Computed values

crystal	space group	system	theory	remark	result
gaseous InI2	-	name: indium diiodide	binary-encounter-Bethe (BEB) theory on G0W0 levels//ωB97X-D3(BJ)	not checked against measurements	total cross section for ionization by electron impact at 10 eV 0.348 Å²; total cross section for ionization by electron impact at 12 eV 2.39 Å²; total cross section for ionization by electron impact at 15 eV 5.51 Å²; total cross section for ionization by electron impact at 20 eV 9.30 Å²; total cross section for ionization by electron impact at 30 eV 13.4 Å²; total cross section for ionization by electron impact at 50 eV 15.7 Å²
a-GaZnO (Ga:Zn = 1:1)	-	O atom (bonded to 1 Ga and 2 Zn; 3.02 Å from the defect) at interstitial H (charge +1; as a hydroxyl; nearest metals Zn at 2.2 Å, Ga at 2.3 Å, Zn at 2.4 Å, Zn at 2.6 Å and Ga at 2.6 Å)	DFT-r2SCAN	such values missed their lab check; a learned potential made the glass	electric quadrupole coupling constant C_Q of the O-17 nucleus 5.01 MHz; EFG tensor asymmetry 0.20
bond-breaking step N2O* → N2* + O* on chlorine-precovered rhodium (111), 6.0 Cl nm⁻²	-	supercell area of 1.01 nm²	r2SCAN+rVV10//rev-vdW-DF2	not checked against measurements; the slab's lower magnetic state isn't used	ΔE_rxn (species adsorbed separately) -2.19 eV
single adatom of Al at a step of type A (square microfacet) on Zr(0001)	-	-	DFT-PBEsol	the same calculation in r2SCAN+rVV10 missed its lab check on metal adatoms	adatom binding energy at the foot of the step, relative to the free atom (negative if bound) -4.457 eV
the reactant complex of the gas-phase ligand exchange Hf(N(CH3)2)4 + SiCl4 → Hf(N(CH3)2)3Cl + SiCl3N(CH3)2	-	singlet	PBE0-D3(BJ)//ωB97X-D3(BJ)	not checked against measurements	enthalpy at 298 K with respect to the infinitely separated reactants -51.9 kJ mol⁻¹
amorphous In-Ga oxide (In:Ga = 2:1)	-	O atom (bonded to 3 In and 1 Ga; 2.85 Å from the defect) at an O vacancy holding one H (charge +1; as H on metal; the missing O was bonded to 1 In and 2 Ga; nearest metals Ga at 1.8 Å, Ga at 2.0 Å, In at 2.6 Å, In at 3.3 Å and In at 3.3 Å)	LAK on r2SCAN geometries	such values missed their lab check; a learned potential made the glass	electric quadrupole coupling constant C_Q of the O-17 nucleus 2.09 MHz
cubic Al8SbAs7	F-43m	nitrogen-on-antimony substitution, atomically ordered alloy	r2SCAN with HSE06 band edges	-	only stable charge state 0.00 e
cubic ruthenium aluminide (RuAl)	Pm-3m	vacancy-mediated migration of indium, substituting for Ru, as a complex with a vacant Ru site	PBEsol on r2SCAN geometries	not checked against measurements; an upper bound; activation energies built on it missed their lab check	migration barrier in all three dimensions 2.53 eV; E_saddle,max (solute hops) − E_min (solute–vacancy pair) 1.99 eV